Simulation summary

HSE06 hybrid DFT predicts that an O-site vacancy in ordered Ba0.5Sr0.5O in #166 (remark: further charges may be stable) has a transition level above valence band (+2/+1) of 2.55 eV and a transition level below conduction band (+2/+1) of 1.45 eV.